DFT results

We ran r²SCAN on CaNi₂Zn₃ (#191) and found that its bulk modulus is 98 GPa. We ran r²SCAN on Be₂GeSiN₄ (#7) and found that its bulk modulus is 222 GPa. We ran r2SCAN+U on MnRh2O4 (Fd-3m) and found that its bulk modulus is 189 GPa. We ran r2SCAN+U on LiCo2O4 (C2/c) and found that its bulk modulus is 162 GPa. When zircon-type hafnium silicate is calculated with r²SCAN, the bulk modulus is 237 GPa. We ran r²SCAN on Ca6Zn2N (Fm-3m) and found that its bulk modulus is 33 GPa. We ran GGA-PBEsol on Zr2NiAl3 (R-3m) and found that its bulk modulus is 132 GPa. When Ge₂Te₃ (#162) is calculated with r²SCAN, the bulk modulus is 10 GPa. When ZrTi₂O (#65) is calculated with r²SCAN, the bulk modulus is 152 GPa. We ran r2SCAN+rVV10 on RbErS2 (R-3m) and found that its bulk modulus is 51 GPa. When In2VTe4 (P-3m1) is calculated with r2SCAN+rVV10, the bulk modulus is 29 GPa. We ran r2SCAN+D4 on C4H6O3N2 (P212121) and found that its bulk modulus is 14 GPa. We ran r²SCAN on Y3Ir (Pnma) and found that its bulk modulus is 63 GPa. When pyrite-type PdN2 (Pa-3) is calculated with r²SCAN, the bulk modulus is 67 GPa. We ran r²SCAN on Dy₂IrGa₃ (#194) and found that its bulk modulus is 116 GPa. When MnCo₂Ga₄ (#166) is calculated with r²SCAN, the bulk modulus is 143 GPa. When Mg4TeSe3 (R-3m) is calculated with r2SCAN+rVV10, the bulk modulus is 63 GPa. When 1T-platinum disulfide (#164) is calculated with r2SCAN+rVV10, the bulk modulus is 50 GPa. We ran r2SCAN+rVV10 on NaSrP₃O₉ (#2) and found that its bulk modulus is 58 GPa. We ran r2SCAN+rVV10 on α-BaZn₂As₂ and found that its bulk modulus is 62 GPa. When Th6Mn23-type Zr₆Fe₂₃ is calculated with r²SCAN, the bulk modulus is 148 GPa. We ran r²SCAN on half-Heusler ZrNiPb and found that its bulk modulus is 123 GPa. We ran r²SCAN on Zr2NiAs2 (P63/mmc) and found that its bulk modulus is 147 GPa. We ran r²SCAN on FeZn₆ (#225) and found that its bulk modulus is 95 GPa.